DFT results

r2SCAN + SOC run on chalcopyrite MgSiN2 (space group I-42d), holes finished: Seebeck coefficient at 600 K and a carrier concentration of 1e+18 cm⁻³ = 817 uV/K, Seebeck coefficient at 600 K and a carrier concentration of 1e+19 cm⁻³ = 619 uV/K, Seebeck coefficient at 600 K and a carrier concentration of 1e+20 cm⁻³ = 422 uV/K, Seebeck coefficient at 600 K and a carrier concentration of 1e+21 cm⁻³ = 234 uV/K
HSE06 + SOC run on ordered BaTe0.5Se2.5 (space group Cm), electrons as charge carriers finished: Seebeck coefficient at 600 K and a carrier concentration of 1e+18 cm⁻³ = -492 uV/K, Seebeck coefficient at 600 K and a carrier concentration of 1e+19 cm⁻³ = -300 uV/K, Seebeck coefficient at 600 K and a carrier concentration of 1e+20 cm⁻³ = -148 uV/K, Seebeck coefficient at 600 K and a carrier concentration of 1e+21 cm⁻³ = -88 uV/K
r2SCAN + SOC run on Zn3BeSe4 (space group P-43m), electrons as charge carriers finished: Seebeck coefficient at 600 K and a carrier concentration of 1e+18 cm⁻³ = -353 uV/K, Seebeck coefficient at 600 K and a carrier concentration of 1e+19 cm⁻³ = -169 uV/K, Seebeck coefficient at 600 K and a carrier concentration of 1e+20 cm⁻³ = -52 uV/K
HSE06 + SOC run on CdZn4Se4S (space group Imm2), electrons finished: Seebeck coefficient at 600 K and a carrier concentration of 1e+18 cm⁻³ = -335 uV/K, Seebeck coefficient at 600 K and a carrier concentration of 1e+19 cm⁻³ = -155 uV/K, Seebeck coefficient at 600 K and a carrier concentration of 1e+20 cm⁻³ = -47 uV/K
HSE06 + SOC run on Sr2Ca3Sb4 (space group P21/c), holes finished: Seebeck coefficient at 600 K and a carrier concentration of 1e+18 cm⁻³ = 33 uV/K, Seebeck coefficient at 600 K and a carrier concentration of 1e+19 cm⁻³ = 376 uV/K, Seebeck coefficient at 600 K and a carrier concentration of 1e+20 cm⁻³ = 236 uV/K, Seebeck coefficient at 600 K and a carrier concentration of 1e+21 cm⁻³ = 88 uV/K
HSE06 + SOC run on TaS5 (space group P2_1/m), holes finished: Seebeck coefficient at 600 K and a carrier concentration of 1e+18 cm⁻³ = -12 uV/K, Seebeck coefficient at 600 K and a carrier concentration of 1e+19 cm⁻³ = -12 uV/K, Seebeck coefficient at 600 K and a carrier concentration of 1e+20 cm⁻³ = -13 uV/K, Seebeck coefficient at 600 K and a carrier concentration of 1e+21 cm⁻³ = -15 uV/K
HSE06 + SOC run on Sn2O3 (space group R-3), electrons as charge carriers finished: Seebeck coefficient at 600 K and a carrier concentration of 1e+18 cm⁻³ = -760 uV/K, Seebeck coefficient at 600 K and a carrier concentration of 1e+19 cm⁻³ = -561 uV/K, Seebeck coefficient at 600 K and a carrier concentration of 1e+20 cm⁻³ = -363 uV/K, Seebeck coefficient at 600 K and a carrier concentration of 1e+21 cm⁻³ = -167 uV/K
HSE06 + SOC run on Y2MgPdO6 (space group P2_1/c), holes finished: Seebeck coefficient at 600 K and a carrier concentration of 1e+18 cm⁻³ = 770 uV/K, Seebeck coefficient at 600 K and a carrier concentration of 1e+19 cm⁻³ = 571 uV/K, Seebeck coefficient at 600 K and a carrier concentration of 1e+20 cm⁻³ = 375 uV/K, Seebeck coefficient at 600 K and a carrier concentration of 1e+21 cm⁻³ = 188 uV/K
r2SCAN + SOC run on PtTi3S8 (space group R-3m), electrons (remark: The undoped crystal's own electrons and holes change the coefficient by 10 μV/K or more up to 10¹⁸ per cm³ at 300 K, up to 10¹⁹ at 600 K and up to 10²⁰ at 900 K, and the second set's often at heavier doping and lower temperature too. Those values, of which some even have their sign reversed, hang on the gap, and on giving electrons and holes the same relaxation time. r2SCAN usually makes a gap too narrow. HSE06 gives these bands a gap of 0.74 eV) finished: Seebeck coefficient at 600 K and a carrier concentration of 1e+18 cm⁻³ = 55 uV/K, Seebeck coefficient at 600 K and a carrier concentration of 1e+19 cm⁻³ = -215 uV/K, Seebeck coefficient at 600 K and a carrier concentration of 1e+20 cm⁻³ = -272 uV/K, Seebeck coefficient at 600 K and a carrier concentration of 1e+21 cm⁻³ = -149 uV/K
r2SCAN + SOC run on ScAlO3 (space group P2_1/m), electrons as charge carriers finished: Seebeck coefficient at 600 K and a carrier concentration of 1e+18 cm⁻³ = -749 uV/K, Seebeck coefficient at 600 K and a carrier concentration of 1e+19 cm⁻³ = -550 uV/K, Seebeck coefficient at 600 K and a carrier concentration of 1e+20 cm⁻³ = -353 uV/K, Seebeck coefficient at 600 K and a carrier concentration of 1e+21 cm⁻³ = -166 uV/K
HSE06 + SOC run on Li2HfO3 (space group C2/c), electrons as charge carriers finished: Seebeck coefficient at 600 K and a carrier concentration of 1e+18 cm⁻³ = -585 uV/K, Seebeck coefficient at 600 K and a carrier concentration of 1e+19 cm⁻³ = -389 uV/K, Seebeck coefficient at 600 K and a carrier concentration of 1e+20 cm⁻³ = -212 uV/K, Seebeck coefficient at 600 K and a carrier concentration of 1e+21 cm⁻³ = -94 uV/K
r2SCAN + SOC run on ReNCl4 (space group I4), holes (remark: The undoped crystal's own electrons and holes change the coefficient by 10 μV/K or more up to 10¹⁹ per cm³ at 900 K, and the second set's often at heavier doping and lower temperature too. Those values hang on the gap, and on giving electrons and holes the same relaxation time. r2SCAN usually makes a gap too narrow. HSE06 gives these bands a gap of 1.87 eV) finished: Seebeck coefficient at 600 K and a carrier concentration of 1e+18 cm⁻³ = 821 uV/K, Seebeck coefficient at 600 K and a carrier concentration of 1e+19 cm⁻³ = 623 uV/K, Seebeck coefficient at 600 K and a carrier concentration of 1e+20 cm⁻³ = 425 uV/K, Seebeck coefficient at 600 K and a carrier concentration of 1e+21 cm⁻³ = 233 uV/K
HSE run on LiHoS2 (space group R-3m), electrons finished: Seebeck coefficient at 600 K and a carrier concentration of 1e+18 cm⁻³ = -599 uV/K, Seebeck coefficient at 600 K and a carrier concentration of 1e+19 cm⁻³ = -401 uV/K, Seebeck coefficient at 600 K and a carrier concentration of 1e+20 cm⁻³ = -211 uV/K, Seebeck coefficient at 600 K and a carrier concentration of 1e+21 cm⁻³ = -69 uV/K
r2SCAN + SOC run on GeAs2 (space group Pbam), electrons as charge carriers (remark: The undoped crystal's own electrons and holes change the coefficient by 10 μV/K or more up to 10¹⁸ per cm³ at 900 K, and the second set's often at heavier doping and lower temperature too. Those values hang on the gap, and on giving electrons and holes the same relaxation time. r2SCAN usually makes a gap too narrow. HSE06 gives these bands a gap of 1.24 eV) finished: Seebeck coefficient at 600 K and a carrier concentration of 1e+18 cm⁻³ = -546 uV/K, Seebeck coefficient at 600 K and a carrier concentration of 1e+19 cm⁻³ = -355 uV/K, Seebeck coefficient at 600 K and a carrier concentration of 1e+20 cm⁻³ = -198 uV/K, Seebeck coefficient at 600 K and a carrier concentration of 1e+21 cm⁻³ = -83 uV/K
r2SCAN + SOC run on CaCu2Ge2 (space group I4/mmm), holes (remark: The undoped crystal's own electrons and holes change the coefficient by 10 μV/K or more up to 10²¹ per cm³ at 300 K, up to 10²¹ at 600 K and up to 10²¹ at 900 K, and the second set's often at heavier doping and lower temperature too. Those values hang on the overlap, and on giving electrons and holes the same relaxation time. r2SCAN can close a real gap) finished: Seebeck coefficient at 600 K and a carrier concentration of 1e+18 cm⁻³ = 4 uV/K, Seebeck coefficient at 600 K and a carrier concentration of 1e+19 cm⁻³ = 4 uV/K, Seebeck coefficient at 600 K and a carrier concentration of 1e+20 cm⁻³ = 4 uV/K, Seebeck coefficient at 600 K and a carrier concentration of 1e+21 cm⁻³ = 3 uV/K
r2SCAN + SOC run on ZnIn2TeS3 (space group P1), electrons as charge carriers finished: Seebeck coefficient at 600 K and a carrier concentration of 1e+18 cm⁻³ = -380 uV/K, Seebeck coefficient at 600 K and a carrier concentration of 1e+19 cm⁻³ = -193 uV/K, Seebeck coefficient at 600 K and a carrier concentration of 1e+20 cm⁻³ = -67 uV/K